Within DFT (PBEsol), CoFeB2(010) (Pmc21) (3.9 Å thick) is found to have an average distance from each atom to its closest neighbor of 1.859 angstrom, a film thickness measured between the outermost atomic centers of 2.778 angstrom and a smallest interatomic separation of 1.689 angstrom. Within r2SCAN meta-GGA, Ag3Pd(100) (I4/mmm) (10.3 Å thick) is found to have a calculated bandgap of 0.00 eV. Within DFT (PBE), CoFeB(110) (Fmmm) (5.3 Å thick) is found to have an electronic DOS in a window of about ±0.2 eV centered on the Fermi energy of 0.905 states/eV per atom, a spin polarization near EF of -40.33 % and a largest single-site spin moment (m_max) of 2.607 μB. Within BLYP, the V_Ti[0] defect in TiMgO3 (C2/m) (30-atom cell, μi = μi(pure element)) (remark: doubtful: it includes the strain energy of another functional's geometry) is found to have an E_f of 14.27 eV. Within r2SCAN meta-GGA, monoclinic SnCu2S3(010) (17.5 Å thick) is found to have an electron affinity (EA) of 4.77 eV. A 2D slab of BiAgPCl (in-plane strain εxx = εyy = +1%) was studied in DFT (PBEsol) (remark: doubtful), where its E_vac − E_VBM equals 3.99 eV. Al3Li5Ca4 (P2/m) was studied in r2SCAN+D3(BJ), where its V/N equals 23.4 Å³ per atom. Within revPBE, ReCaSr2S6 (I4/m) (remark: doubtful: the average over energy may be far from the value at the Fermi level itself, and can even change the other way) is found to have an electronic DOS in a window of about ±0.4 eV centered on the Fermi energy of 0.525 states/eV per atom. Within GLLB-SC, B3Sb2As (Imm2) is found to have a calculated lowest direct bandgap of 1.617 eV. Within PBE+D3, the (11-20) surface of Si2CGe (R3m) (3.6 Å film) is found to have a calculated lowest direct bandgap of 1.070 eV. Te-I was studied in PBE+D3(BJ), where its a-axis lattice constant equals 4.361 angstrom and its cell parameter along the c axis equals 5.924 angstrom. In experiments on it, a = 4.45, c = 5.95 Å (hexagonal, helical chains, 295 K). Within HSE06@PBE, B1 MgSe(001) (16.3 Å thick) is found to have an E_vac − E_VBM of 5.82 eV. Mo3W (P4/mmm) was studied in revPBE, where its electronic DOS in a window of about ±0.2 eV centered on the Fermi energy equals 0.519 states/eV per atom and its mean carrier speed at the Fermi energy equals 4.711 10⁵ m/s. L12 Pd3Au(111) (6.8 Å thick) was studied in DFT (PBEsol), where its electronic DOS in a window of about ±0.2 eV centered on the Fermi energy equals 1.617 states/eV per atom. Within DFT (PBE), Sn2Si2Ge3C(010) (Cm) (9.7 Å thick) is found to have an average distance from each atom to its closest neighbor of 2.253 angstrom, a film thickness measured between the outermost atomic centers of 9.136 angstrom and a smallest interatomic separation of 1.865 angstrom. Al3Ag(100) (C2/m) (14.3 Å thick) was studied in PBE+D3(BJ) (remark: doubtful: it includes the strain energy of another functional's geometry), where its surface formation energy equals 1.06 J m-2. The (10-10) surface of InGa5P3As3 (P31m) (6.0 Å film) was studied in r2SCAN meta-GGA, where its electron affinity (EA) equals 4.50 eV. A (001) slab of GeO2 (around 9 Å in thickness) was studied in r2SCAN meta-GGA, where its electron affinity (EA) equals 6.06 eV. A (110) slab of AlSb (thickness of about 9 Å, with substitution of the outermost Sb by As) was studied in r2SCAN meta-GGA, where its calculated lowest direct bandgap equals 1.256 eV. The (010) surface of GaAl3As3Sb (Cm) (10.2 Å film) was studied in PBE0@PBE, where its calculated lowest direct bandgap equals 2.198 eV. Within PBE+D3(BJ), TiCl4 (P2/c) is found to have a formation enthalpy of -1.65 eV atom⁻¹. Within DFT (PBE), the Hg_In defect in CuPt-ordered GaInSb2 (1 of 7 replaced) is found to have an a-axis lattice constant of 4.528 angstrom, a cell parameter along the c axis of 22.40 angstrom, a mean dopant–neighbour distance over the 4 closest atoms of 2.802 angstrom and a relative change in volume per atom of -0.463 %. epsilon-InAu3(100) (9.4 Å thick) was studied in r2SCAN meta-GGA (remark: doubtful: it includes the strain energy of another functional's geometry), where its surface formation energy equals 0.70 J m-2. The (10-11) surface of Li2SnN2 (P-3m1) (5.1 Å film) was studied in DFT (PBE), where its electron affinity (EA) equals 2.70 eV.